First-principles data

| Compound | Symmetry | Method | Result |
|---|---|---|---|
| RbNaMoS4 | P21/m | r2SCAN+rVV10 | average Bader charge of Rb 0.84 e; average Bader charge of Na 0.88 e; average Bader charge of Mo 1.61 e; average Bader charge of S -0.83 e |
| Ba2Ga2O5 | Imma | r²SCAN | average Bader charge of Ba 1.55 e; average Bader charge of Ga 1.90 e; average Bader charge of O -1.38 e |
| AsSb4Sn5 | I4/mmm | r2SCAN+rVV10 | average Bader charge of Sn 0.44 e; average Bader charge of Sb -0.36 e; average Bader charge of As -0.74 e |
| AlCaIrSi2 | I-4m2 | r²SCAN | average Bader charge of Ca 1.36 e; average Bader charge of Ir -1.89 e; average Bader charge of Al 2.06 e; average Bader charge of Si -0.76 e |
| Mo2O8RhTl | P-3m1 | r²SCAN | average Bader charge of Tl 0.88 e; average Bader charge of Rh 1.65 e; average Bader charge of Mo 2.71 e; average Bader charge of O -0.99 e |
| CoMn4V3 | P4/mmm | r²SCAN | average Bader charge of V 0.62 e; average Bader charge of Mn -0.33 e; average Bader charge of Co -0.53 e |
| C12H21NO | P-1 | r2SCAN+rVV10 | average Bader charge of C 0.14 e; average Bader charge of H 0.04 e; average Bader charge of O -1.18 e; average Bader charge of N -1.35 e |
| Cr3MnNa3O8 | R-3m | r2SCAN+U | average Bader charge of Na 0.87 e; average Bader charge of Mn 1.95 e; average Bader charge of Cr 1.84 e; average Bader charge of O -1.26 e |
| Mo6RbSe7 | R-3 | r²SCAN | average Bader charge of Rb 0.86 e; average Bader charge of Mo 0.76 e; average Bader charge of Se -0.78 e |
| Fe4Ga4La3 | I-43m | r²SCAN | average Bader charge of La 1.33 e; average Bader charge of Fe -0.16 e; average Bader charge of Ga -0.84 e |
| Al2P2Se6 | R3 | r2SCAN+rVV10 | average Bader charge of Al 2.20 e; average Bader charge of P 0.39 e; average Bader charge of Se -0.86 e |
| Ba2NRh | P4/mmm | r2SCAN+rVV10 | average Bader charge of Ba 1.00 e; average Bader charge of Rh -0.62 e; average Bader charge of N -1.31 e |
| MnPtTe4 | C2/m | r2SCAN+rVV10 | average Bader charge of Mn 0.85 e; average Bader charge of Pt -0.41 e; average Bader charge of Te -0.11 e |
| BiPRb2Sn2 | P3m1 | r2SCAN+rVV10 | average Bader charge of Rb 0.72 e; average Bader charge of Sn 0.13 e; average Bader charge of Bi -0.61 e; average Bader charge of P -1.09 e |
| NPtZr3 | Cmcm | r²SCAN | average Bader charge of Zr 1.49 e; average Bader charge of Pt -2.49 e; average Bader charge of N -1.97 e |
| Ni24Pt5 | I-43m | r²SCAN | average Bader charge of Ni 0.11 e; average Bader charge of Pt -0.54 e |
| CuLi5O8P2 | Pm | r²SCAN | average Bader charge of Li 0.90 e; average Bader charge of Cu 0.70 e; average Bader charge of P 3.86 e; average Bader charge of O -1.62 e |
| B2MnRu5Zr2 | P4/mbm | r²SCAN | average Bader charge of Zr 1.70 e; average Bader charge of Mn 0.58 e; average Bader charge of Ru -0.64 e; average Bader charge of B -0.39 e |
| SnAs2 | Pbam | r2SCAN+rVV10 | average Bader charge of Sn 0.70 e; average Bader charge of As -0.35 e |
| LaOSc2Zr | P4/mmm | r²SCAN | average Bader charge of La 0.41 e; average Bader charge of Sc 1.14 e; average Bader charge of Zr -1.17 e; average Bader charge of O -1.52 e |
| AuCu6Zn | P-6m2 | r²SCAN | average Bader charge of Cu 0.06 e; average Bader charge of Au -0.61 e; average Bader charge of Zn 0.22 e |
| BaNpO6Tc | P312 | r2SCAN+U | average Bader charge of Ba 1.70 e; average Bader charge of Np 2.77 e; average Bader charge of Tc 2.13 e; average Bader charge of O -1.10 e |
| BaBi2F11 | Ibam | r²SCAN | average Bader charge of Ba 1.80 e; average Bader charge of Bi 2.82 e; average Bader charge of F -0.68 e |
| As2MnRu | Pmn2_1 | r²SCAN | average Bader charge of Mn 0.87 e; average Bader charge of Ru -0.05 e; average Bader charge of As -0.41 e |
| BS6Sc3 | Cmc2_1 | r²SCAN | average Bader charge of Sc 1.87 e; average Bader charge of B 1.61 e; average Bader charge of S -1.20 e |
| La3Ni6Zn5 | Immm | r²SCAN | average Bader charge of La 1.36 e; average Bader charge of Ni -0.50 e; average Bader charge of Zn -0.22 e |
| BaMnAlF7 | C2/c | r2SCAN+U | average Bader charge of Ba 1.77 e; average Bader charge of Mn 1.67 e; average Bader charge of Al 2.63 e; average Bader charge of F -0.87 e |
| NiTe2Y3Zr3 | P-62m | r²SCAN | average Bader charge of Y 1.40 e; average Bader charge of Zr 0.52 e; average Bader charge of Ni -2.31 e; average Bader charge of Te -1.73 e |
| Ga4NiRh2Sr | R-3m | r²SCAN | average Bader charge of Sr 1.35 e; average Bader charge of Ni -0.15 e; average Bader charge of Rh -0.98 e; average Bader charge of Ga 0.19 e |
| SSi2Ti6 | P-62m | r²SCAN | average Bader charge of Ti 1.00 e; average Bader charge of Si -2.01 e; average Bader charge of S -1.97 e |
| GeLi2Pd3 | P-3m1 | r²SCAN | average Bader charge of Li 0.85 e; average Bader charge of Pd -0.65 e; average Bader charge of Ge 0.25 e |
| CaIrPdSn2 | P4/nmm | r²SCAN | average Bader charge of Ca 1.47 e; average Bader charge of Ir -1.53 e; average Bader charge of Pd -0.78 e; average Bader charge of Sn 0.42 e |